* RbPu<sub>2</sub>Cl<sub>5</sub> [I4/mcm, tetragonal]: r²SCAN+rVV10 magnetisation 0.66 T, spin polarisation at Fermi level 100 %
* Mn<sub>11</sub>Fe(PO<sub>4</sub>)<sub>12</sub> [Pm, monoclinic]: r²SCAN+U magnetisation 0.014 T
* K<sub>3</sub>Ce<sub>3</sub>MgS<sub>8</sub> [R-3m, rhombohedral]: r²SCAN+rVV10 magnetisation 0.028 T, spin polarisation at Fermi level 100 %
* chlorothionite (K<sub>2</sub>Cu(SO<sub>4</sub>)Cl<sub>2</sub>): r2SCAN meta-GGA magnetisation 0.061 T
* PaPuO<sub>4</sub> [I4<sub>1</sub>/amd, tetragonal]: r²SCAN+U magnetisation 0.72 T
* CeAmSe3 [Cmcm]: r²SCAN+rVV10 magnetisation 0.59 T, spin polarisation at Fermi level 100 %
* AlCrSe<sub>3</sub> [Cmc2<sub>1</sub>, orthorhombic]: r²SCAN+rVV10 magnetisation 0.31 T
* K<sub>4</sub>MnU<sub>3</sub>S<sub>12</sub> [Im-3m, cubic]: r²SCAN+rVV10 magnetisation 0.11 T
* anti-Th3P4-type Y<sub>4</sub>Sb<sub>3</sub>: r²SCAN+rVV10 magnetisation 0.16 T, spin polarisation at Fermi level -27 %
* Ca<sub>5</sub>Rh<sub>2</sub>Bi [I4/mcm, tetragonal]: r2SCAN meta-GGA magnetisation 0.018 T, spin polarisation at Fermi level 6 %
* KNa<sub>2</sub>Pu<sub>2</sub>O<sub>7</sub> [Cmcm, orthorhombic]: r2SCAN meta-GGA magnetisation 0.32 T
* LiCdZn2F8 [C2/m]: r2SCAN meta-GGA magnetisation 0.081 T, spin polarisation at Fermi level -99 %
* ordered Fe<sub>3</sub>Ga<sub>0.5</sub>Al<sub>0.5</sub> [Cmmm, orthorhombic]: r2SCAN meta-GGA magnetisation 1.75 T, spin polarisation at Fermi level -49 %
* Ca<sub>5</sub>La [P4/mmm, tetragonal]: r2SCAN meta-GGA magnetisation 0.076 T, spin polarisation at Fermi level -14 %
* Cs4Ce3YS8 [R-3m]: r²SCAN+rVV10 magnetisation 0.024 T
* VWCr<sub>2</sub> [P4/mmm, tetragonal]: r2SCAN meta-GGA magnetisation 0.15 T, spin polarisation at Fermi level -41 %
* Ag<sub>2</sub>Pt<sub>2</sub>O<sub>7</sub> [Fd-3m, cubic]: r2SCAN meta-GGA magnetisation 0.093 T, spin polarisation at Fermi level -68 %
* CsLi<sub>2</sub>Cu<sub>2</sub>Br<sub>6</sub> [P-1, triclinic]: r²SCAN+rVV10 magnetisation 0.040 T, spin polarisation at Fermi level -100 %
* CoNi9Ge2 [P4/mmm]: r2SCAN meta-GGA magnetisation 0.47 T, spin polarisation at Fermi level -67 %
* K<sub>2</sub>MnSi<sub>4</sub>O<sub>10</sub> [P-1, triclinic]: r²SCAN+U magnetisation 0.24 T
* AcRhPuO<sub>6</sub> [P312, trigonal]: r2SCAN meta-GGA magnetisation 0.17 T
* MnCoNiIn [F-43m, cubic]: r2SCAN meta-GGA magnetisation 1.13 T, spin polarisation at Fermi level 22 %
* CrIr<sub>3</sub> [P6<sub>3</sub>/mmc, hexagonal]: r2SCAN meta-GGA magnetisation 0.21 T, spin polarisation at Fermi level 45 %
* Am<sub>2</sub>PoO<sub>2</sub> [I4/mmm, tetragonal]: r2SCAN meta-GGA magnetisation 1.30 T, spin polarisation at Fermi level 100 %